Computed values

| formula | space group | case | experiment | method | remark | result |
|---|---|---|---|---|---|---|
| hexagonal Br3La | - | Cl replacing Br, 1 of 18 replaced | - | DFT (r2SCAN) | - | a-axis lattice constant 8.030 Å; lattice parameter c 4.503 Å; mean dopant-site bond length (CN = 11) 3.435 Å; relative change in mean atomic volume -0.812 % |
| CoCuS2 | P21/m | - | - | TASK | - | m_h* (harmonic average over directions) 1.205 m0 |
| AsCuFSr | P4/nmm | (100) facet, 10.2 Å thick film | - | hybrid DFT (HSE06) | doubtful: it includes the strain energy of another functional's geometry | surface energy σ 0.62 J m-2 |
| Ga2HgV2Zn3 | Fmmm | - | - | hybrid DFT (HSE06) | - | E_form -0.04 eV atom⁻¹ |
| MoPt2-type Pt2W | - | In replacing W, 1 of 9 replaced | - | mBEEF | - | density of states N(E) averaged over approximately E_F ± 0.4 eV 0.513 states/eV per atom |
| Co2Pt | - | (110) film, about 7 Å thick ({100} on the underlying cubic axes), with Fe for the outermost Co | - | hybrid DFT (HSE06) | doubtful: the cells may be in different spin or electronic states, so their differences needn't come from the stated change | vacuum work function 4.69 eV |
| GaInO6W | P-421m | neutral vacancy on the W sublattice, 36-atom host supercell | - | HISS | - | calculated largest gap near E_F 3.794 eV; calculated E_gap (HOMO-LUMO) 3.794 eV; net magnetic moment of the simulation cell (spin only) 6 μ_B; largest local spin magnetic moment μ_spin 0.896 μ_B |
| Fe5Rh | C2/m | (100) facet, 4.3 Å thick film | - | r2SCAN+rVV10 | - | net magnetization 2.72 μB/atom |
| B2Ir3Pu | P6/mmm | - | - | DFT (PBEsol) | - | a-axis lattice constant 5.619 Å; lattice parameter c 2.892 Å |
| As2Rb3 | C2/c | neutral vacancy on the Rb sublattice (14-fold site), As-rich case, periodic cell with 30 atoms | - | DFT (r2SCAN) | - | energy of formation 0.19 eV |
| Heusler AlCu2Hf | Fm-3m | neutral vacancy on the Al sublattice, 32-atom host supercell | - | DFT (r2SCAN) | - | mean outward displacement of first-shell atoms from the defect site 0.008 Å; largest host-atom relaxation distance 0.038 Å |
| kotulskite (PdTe) | P63/mmc | - | formation enthalpy = -9 kcal/mol, or -0.195 eV/atom (298 K) | DFT (PBEsol) | - | E_form -0.34 eV atom⁻¹ |